formula & symmetry & case & theory & result \\
\hline
SrAuO2 & R-3m & - & r2SCAN+D3(BJ)-ATM & volume per atom 19.7 Å³ per atom \\
MgCd2Se3 & Imm2 & (010) slab, film thickness 12.8 Å & N12 & calculated direct band gap 1.629 eV \\
PdNiGe & P4/nmm & lead atom occupying a palladium lattice site, 1-in-8 replacement & DFT-PBEsol & ΔE_sub 3.40 eV \\
ordered Sn0.1875Si0.8125 & Pm & germanium atom occupying a silicon lattice site (site 4 of 13), 1-in-26 replacement & DFT (r2SCAN) & unit cell dimension a 6.927 angstrom; b-axis length 3.981 angstrom; c 13.15 angstrom; average nearest-neighbor distance at the 4-coordinate dopant site 2.439 angstrom; relative change in volume per atom 0.381 % \\